Computed values

Q: What does HSE06 ΔSCF on r²SCAN geometries give for an O atom (of a hydroxyl; neighbours In at 2.15 Å (which has 5 O), In at 2.17 Å (6 O), In at 2.35 Å (5 O); H at 0.986 Å; 0.99 Å from the defect) at interstitial H (charge -1; as a hydroxyl; nearest metals In at 2.4 Å, In at 2.5 Å, In at 2.6 Å, In at 2.7 Å and In at 2.9 Å) in amorphous indium gallium zinc oxide with an atomic ratio of In:Ga:Zn = 10:1:1 (remark: a learned potential made the glass; the structure isn't a minimum in HSE06; it may ionize in a larger cell; metals trap two of the electrons, and in HSE06 such forms are almost never as stable as charge +1; includes a lasting rearrangement of the glass; without the cell's charged background, about 0.2 eV higher per unit of positive charge)?
A: The O 1s XPS binding energy shift vs. the mean over O atoms in the defect-free film is 1.55 eV.

Task: estimate the DFT (LDA) result for a superlattice of alternating (111) layers of perovskite SrTiO3 and BaTiO3 (P1 phase, stress-free 3/1 cation-layer sequence, a ≤ b ≤ c along the pseudocubic axes) (remark: not checked against measurements; omits the quantum motion that keeps real SrTiO3 non-polar).
Answer: avg. Ti polar shift ∥ a 0.028 Å, mean Ti polar displacement along the b axis 0.030 Å and average polar displacement of Ti along c 0.038 Å

Task: estimate the RPBE//rev-vdW-DF2 result for adsorbed SiF2 on the Si termination of C49-TiSi2(021) (indexed with a < c < b) (remark: the same calculation in rev-vdW-DF2 missed its lab check on binding energies).
Answer: adsorption free energy in the harmonic approximation at 200 °C and 10 Pa -0.22 eV, adsorption free energy in the harmonic approximation at 300 °C and 10 Pa 0.04 eV and adsorption free energy in the harmonic approximation at 400 °C and 10 Pa 0.29 eV

Task: estimate the CCSD(T)//ωB97X-D3(BJ) result for electron-impact ion-pair formation from gas-phase TiCl3I giving TiCl3⁺ and I⁻ (remark: not checked against measurements; some of this molecule's thresholds have a large triples correction).
Answer: thermodynamic threshold energy at 0 K 8.41 eV

Q: What does optB88-vdW//rev-vdW-DF2 give for CCHCC* on Al/Co-terminated CoAl(110) (remark: the same calculation in rev-vdW-DF2 missed its lab check)?
A: The energy of formation from CH4(g) and H2(g) is 5.49 eV.

Q: What does DFT (r2SCAN) give for interstitial H at the coincidence interface of tetragonal MoSi2(110) with Ti(0001) (one solute per 0.71 nm² of interface, lattice-matched at 4:9 surface cells with a 0.1° twist, mismatch strain of 2.8% and 2.5% taken up by Ti) (remark: this method missed its lab check; an idealized interface, with no sites tried inside the Ti; the conductor would break within itself first)?
A: The Rice-Wang ΔW_sep per solute, solute retained on the cleaved Ti surface (< 0 embrittling) is -0.53 eV and the W_sep(segregated) − W_sep(clean), solute on the Ti free surface is -0.12 J m⁻².

Task: estimate the RPBE-D3//r²SCAN+rVV10 result for RuO4 adsorption on fluorinated monoclinic HfO2(001), bridging F coverage 7.6 nm⁻² (not dissociated, surface concentration 0.95E14 cm-2) (remark: not checked against measurements; one of several forms of this termination; the surface is metastable, as it has a lower form).
Answer: ΔE_ads (negative means binding) -0.61 eV

Task: estimate the PBEsol ΔSCF on r²SCAN+rVV10 geometries result for a surface Ti atom (bonded to 6 N; 3.5 Å below the surface's top heavy atom; one of 12 alike) of TiN(111) with NH adsorbed at 100% of the lattice positions that the next N atoms would occupy (remark: its lab check passed, but had no case like this; an idealized termination; its calibration, in a metal, may not carry over).
Answer: EB(Ti 2p3/2) (EF = 0, calibrated to one experimental line) 454.74 eV

Q: What does hybrid DFT (HSE06) give for S_Te in hexagonal MoTe2 (using elemental reference phases for the atomic chemical potentials) (remark: not checked against measurements)?
A: The midgap formation energy is -0.73 eV, the defect charge state q (EF at midgap) is 0.00 e and the defect formation energy at the valence band maximum (q = 0) is -0.73 eV.

Q: What does DFT (r2SCAN) give for an O atom (neighbours In at 2.05 Å (which has 4 O), In at 2.11 Å (6 O), In at 2.13 Å (4 O); 2.97 Å from the defect) at an O vacancy holding one H (charge -1; as H on metal; the missing O was bonded to 2 In and 1 Ga; nearest metals In at 2.0 Å, In at 2.0 Å, In at 3.4 Å, In at 3.4 Å and In at 3.5 Å) in a-InGaO (In:Ga = 3:1) (remark: not checked against measurements; a learned potential made the glass; metals trap two of the electrons, and in HSE06 such forms are almost never as stable as charge +1; without the cell's charged background, about 0.2 eV higher per unit of positive charge; with the core hole its sign may differ)?
A: The ΔEB(O 1s, initial state) with respect to the pristine-film O average is -0.55 eV and the initial-state chemical shift of the O 1s XPS binding energy from the same atom's defect-free value is -0.71 eV.

Task: estimate the r²SCAN+rVV10 result for antipolar Pbca-Hf0.5Zr0.5O2 with 6.25% of the host cations replaced by silicon (polar-phase (111) in-plane lattice, ε∥ = -3%, this phase in its lowest-energy epitaxial orientation, single quasirandom Hf15Zr15Si2O64 supercell).
Answer: V per cation 32.00 Å3 and mean in-plane stress (tensile positive) -9.4 GPa

Task: estimate the r²SCAN+rVV10//rev-vdW-DF2 result for cyclo[CH2CH2CH2CHCH2CH2CHCH] adsorbed on Ir(111) (remark: the same calculation in rev-vdW-DF2 missed its lab check).
Answer: energy of formation from CH4(g) and H2(g) 6.16 eV

Q: What does r²SCAN ΔSCF on r²SCAN+rVV10 geometries give for a Si atom (bonded to H and 3 C) of intact adsorbed SiHMe3 on dried amorphous SiO2, with strained, exposed Si and 1.4 free OH per nm² (coverage 0.69 per nm²) (remark: not checked against measurements; one small patch, and a learned potential made the glass; the surface is metastable, as it has a lower form; at best metastable, as a reacted form is lower)?
A: The core-level Si 2p3/2 binding-energy shift (relative to Si bonded to H and 3 C in gaseous SiHMe3) is 1.10 eV, the initial-state part of the Si 2p3/2 shift (relative to Si bonded to H and 3 C in gaseous SiHMe3) is 2.01 eV and the final-state (screening) part of the Si 2p3/2 shift (relative to Si bonded to H and 3 C in gaseous SiHMe3) is -0.91 eV.

Q: What does DFT (LDA) give for vacancy-compensated Al-doped Pca2₁ ZrO2, Al on 6.25% of cation sites and vacancies on 1.56% of O sites (single-domain (001) epitaxial film at 0% in-plane biaxial strain, single Zr30Al2O63 SQS, 1 ∥ long axis, 3 ∥ polarization defined relative to the fluorite phase) (remark: not checked against measurements)?
A: The effective thin-film piezoelectric coefficient d33,f (substrate-clamped, along the surface normal) is -4.15 pm/V.

Q: What does LAK + Landauer transport give for the (20-27) symmetric tilt grain boundary about the [1-210] axis in hcp Ru (remark: the same calculation in r2SCAN missed its lab check; a lower structure may exist)?
A: The resistance-area product is 0.494 fΩ m², the electron reflection coefficient R (mean) is 46.6 % and the ballistic Landauer conductance per unit area is 0.9433 ×10¹⁵ S/m².

Task: estimate the ωB97M-V/C-PCM//B3LYP-D4 result for the aqueous cleavage of the B-O bond of [B(OH)2F-OSiH3]⁻ (a cluster model of borosilicate glass) by water (helped by H3PO4) (3 more waters included explicitly, 1 mol dm⁻³ etchant, proceeds dissociatively) (remark: this method missed its lab check; the change with temperature is unreliable).
Answer: per-bond log10 TST rate (rate in s⁻¹) for 1 M etchant at T = 80 °C 8.6 and per-bond log10 TST rate (rate in s⁻¹) for 1 M etchant at T = 160 °C 7.8

Q: What does r²SCAN on PBEsol geometries give for amorphous-phase Rh80C20 (formed by rapid cooling of the melt) (remark: some light atoms bonded to each other; not fully relaxed; a learned potential made the glass)?
A: The DOS(EF) is 1.2 states/(eV atom).

Task: estimate the ωB97X-D3(BJ) result for gaseous IrOCl4⁺ (singlet, rearranged, cation of: tetrachlorooxoiridium).
Answer: Hirshfeld charge on Ir 0.57 e, Hirshfeld charge on O -0.06 e, lowest Cl Hirshfeld atomic charge 0.02 e and max. Hirshfeld charge on one Cl atom 0.26 e

Q: What does ωB97M-V//ωB97X-D3(BJ) give for the gas-phase dissociation CuHF⁺ (rearranged) → CuF⁺ + H (remark: not checked against measurements)?
A: The fragmentation energy at 0 K is 5.15 eV.

Q: What does DFT (PBEsol) give for monoclinic P21/c HfO2 doped with 6.25% Si on the cation sites (polar-phase (001) in-plane lattice, ε∥ = +1%, this phase in its lowest-energy epitaxial orientation, single quasirandom Hf30Si2O64 supercell) (remark: not checked against measurements)?
A: The mean static dielectric constant at fixed strain is 18.1, the static relative permittivity perpendicular to the film, strain fixed, long and twofold axes in-plane is 20.6, the ⟨ε∞⟩ is 4.86, the ε_min^S (static, smallest principal value) is 15.7, the intermediate principal static dielectric constant at constant strain is 17.9 and the highest principal static k value at fixed strain is 20.7.

Task: estimate the ωB97X-D3(BJ) result for the gas-phase protolysis Ir(MeCp)(chd) + N2H4 → Ir(NH2NH)(chd) + MeCpH (MeCpH: 1-methylcyclopentadiene, chd: 1,3-cyclohexadiene).
Answer: length of the newly formed Ir–N bond in the first product 1.98 Å, Mayer bond order (MBO) of the newly formed Ir–N bond in the first product 1.31, Hirshfeld charge q(Ir) in the first product 0.10 e, d(H–C) of the new bond in the second product 1.11 Å and BO_Mayer(H–C) of the new bond in product 2 0.92

Q: What does r²SCAN+rVV10 give for wurtzite-type AlN with indium substituted on 16.7% of the cation sites ((0001) thin film under +3% biaxial strain, one quasirandom Al40In8N48 supercell) (remark: not checked against measurements)?
A: The piezoelectrically stiffened longitudinal sound velocity along the c axis is 9.02 km/s.

Q: What does DFT (r2SCAN) give for interstitial N next to interstitial N in wurtzite GaN [P63mc] (charge +2, Cs symmetry, local vibrational mode: the 3rd highest of 8 found about its light atoms, mainly a stretch of N-N) (remark: the defect has a further local mode, which wasn't calculated)?
A: The ω_harm is 1129 cm⁻¹, the harmonic LVM frequency (defect nitrogen pair as ¹⁵N¹⁵N instead of ¹⁴N¹⁴N) is 1109 cm⁻¹ and the harmonic frequency with ¹⁵N substituted for ¹⁴N at an N site 1.36 Å from the defect N atom is 1115 cm⁻¹.

Task: estimate the DFT (r2SCAN) result for a Zn atom (bonded to 4 O; 3.82 Å from the defect) at interstitial H (charge -1; as a hydroxyl; nearest metals Ga at 2.5 Å, Zn at 2.7 Å, In at 2.8 Å, Ga at 3.4 Å and Zn at 3.6 Å) in amorphous indium gallium zinc oxide with an atomic ratio of In:Ga:Zn = 1:1:4 (remark: such values missed their lab check; a learned potential made the glass; metals trap two of the electrons, and in HSE06 such forms are almost never as stable as charge +1; includes a lasting rearrangement of the glass; the sign means little, as η is near 1).
Answer: ⁶⁷Zn quadrupole coupling constant (C_Q) 25.2 MHz and EFG asymmetry parameter η 0.91

Q: What does r²SCAN+rVV10 give for Cr(CO)6(ads) on surface-fluorinated α-phase Al2O3(0001) with 15.3 bridging F per 100 Å² (not dissociated, surface concentration 0.73E14 cm-2)?
A: The adsorbate charge state from Bader charge analysis (net charge, electron gain negative) is 0.01 e and the adsorption-induced change in vacuum level, ΔE_vac is -0.06 eV.

Task: estimate the hybrid DFT (HSE06) result for Ir_Ga in InGaZnO4 [P2/m, #10] (cation-ordered structure, lowest-energy configuration for each charge state) (remark: the supercell may bias an open shell's anisotropy; not checked against measurements).
Answer: lowest principal elastic dipole moment at charge +1 and EF = Ev (positive sign: defect expands the lattice) 3.6 eV, intermediate principal value of the elastic dipole tensor (positive = expansive) for charge state +1, Fermi level at the VBM 8.0 eV and largest principal value of the elastic dipole tensor in charge state +1 with the Fermi level at the VBM (positive for lattice expansion) 8.8 eV

Q: What does PBEsol ΔSCF on r²SCAN+rVV10 geometries give for a surface W atom (bonded to 10 W, and to N of the adsorbate; 0.1 Å above the adsorbate-free surface's top heavy atom; one of 2 alike) beside reacted Sn(NMe2)4 (split into C4H12N2Sn (on W) and 2 × C2H6N (on W)) on bare W(110) surface (coverage 0.88 × 10¹⁴ cm⁻²) (remark: its lab check passed, but had no case like this; other products may be lower)?
A: The EB(W 4f7/2) (EF = 0, calibrated to one experimental line) is 31.21 eV and the W 4f7/2 CLS relative to the substrate component is -0.18 eV.

Task: estimate the DFT (PBEsol) result for an oxygen adatom on titanium (0001) (remark: not checked against measurements; the program warned about an electronic state).
Answer: adsorption energy relative to the free atom (negative = bound) -9.410 eV

Q: What does r²SCAN+rVV10 give for tetragonal HfO2 (P42/nmc) with cation sites 6.25% occupied by La and O sites 1.56% vacant for compensation and 1.56% vacant uncompensated (cell and ions relaxed to zero stress, single Hf30La2O62 SQS cell) (remark: the tetragonal cell is distorted, and is tetragonal only on average)?
A: The density ρ is 10.228 g/cc and the effective frequency of the polar phonons is 230 cm⁻¹.

Q: What does RPBE//rev-vdW-DF2 give for CH adsorbed on Rh(111) already carrying 3.0 CHC adsorbates per square nanometre (slab area 1.01 × 10⁻¹⁴ cm² per cell) (remark: the same calculation in rev-vdW-DF2 missed its lab check on clean surfaces)?
A: The energy of formation from CH4(g) and H2(g) is 1.03 eV and the change in adsorption energy relative to the clean surface (positive = weaker binding) is 0.02 eV.

Q: What does B2GP-PLYP-D3(BJ)//ωB97X-D3(BJ) give for the reaction TeH(NCO)(g) + e⁻ → TeH⁺(g) + NCO(g) + 2e⁻ (remark: not checked against measurements)?
A: The thermodynamic threshold energy at 0 K is 11.48 eV.

Task: estimate the HSE06 ΔSCF on r²SCAN+rVV10 geometries result for an Al atom (bonded to 3 C, and to N of the surface) of intact adsorbed AlEt3 on β-Si3N4(0001) (6.0 NH2/nm², 6.0 NH/nm²) (coverage 0.67 × 10¹⁴ cm⁻²) (remark: not checked against measurements).
Answer: Al 2p3/2 binding energy shift with respect to Al bound to 3 C in gas-phase triethylaluminum -3.18 eV